Simulation summary

Q: What does HSE06-D3(BJ)//r2SCAN+rVV10 give for the reaction GaH(g) → GaH* (adsorption of a growth species) on clean AlN(10-10) (1.23 nm² cell) (remark: not checked against measurements)?
A: The reaction energy for adsorption (negative if exothermic) is -2.56 eV.

Task: estimate the r2SCAN-D4//ωB97X-D3(BJ) result for the gas-phase ion-pair formation e⁻ + MoMe(CO)3 → Mo(CO)3⁺ + CH3⁻ + e⁻ (remark: not checked against measurements).
Answer: thermodynamic threshold energy at 0 K 9.96 eV